* Br6GeK2 (P21/c): r²SCAN energy relative to the P4/mnc phase -1.62 meV per atom
* cubic K2SnBr6 (Fm-3m): r²SCAN (remark: doubtful: it includes the strain energy of another functional's geometry) energy relative to the P4/mnc phase 9.18 meV per atom